Calculations on initially bare Al(111), after adsorbing 3.6 O per nm² (0.83 nm² cell) with r2SCAN+rVV10 (remark: from a provisional projection) yield an initial-state average ICOHP of the back bonds to Al left unbroken, for surface Al that gains 1 added O neighbors of -1.97 eV and a back-bond strength as mean ICOHP after modification, intact Al–Al bonds of surface Al bonded to 1 added O of -1.74 eV.

With r2SCAN+rVV10, we obtain for O-covered RuAl(110) at a coverage of 16.0 O atoms/nm², starting from the clean surface (1.00 nm² surface cell) (remark: a rebuilt layer, which a real surface needn't reach; from a provisional projection; r2SCAN+rVV10's magnetism here may be an artefact) an initial mean ICOHP of intact Ru–Al backbonds, surface Ru later bonded to 2 added O of -2.00 eV and a mean ICOHP of remaining ruthenium–aluminum back bonds after the modification at surface Ru attached to 2 added O of -1.05 eV.

Calculations on AlN(10-10), with one F on each top Al and one H on each top N, after adsorbing 6.5 HF per nm² (0.93 nm² surface cell) with r2SCAN+rVV10 (remark: a rebuilt layer, which a real surface needn't reach; from a provisional projection) yield an initial mean ICOHP of intact N–Al backbonds, surface N later bonded to 1 added H of -5.67 eV and a mean ICOHP of remaining nitrogen–aluminum back bonds after the modification at surface N attached to 1 added H of -5.48 eV.

With r2SCAN+rVV10, we obtain for a rearranged configuration of a-Al2O3 with surface OH after HF adsorption at 1.8 molecules/nm² (1.11 nm² surface cell) (remark: a rebuilt layer, which a real surface needn't reach; from a provisional projection; one patch of a glass that a learned potential made) an initial mean ICOHP of intact O–Al backbonds, surface O later bonded to 1 added H of -4.74 eV and a mean ICOHP of remaining oxygen–aluminum back bonds after the modification at surface O attached to 1 added H of -5.31 eV.